Calculated properties

trigonal BiGeTe$_3$ in P-31m, 2D slab, 3-layer; r2SCAN+D3(BJ); CBM depth below vacuum 4.3 eV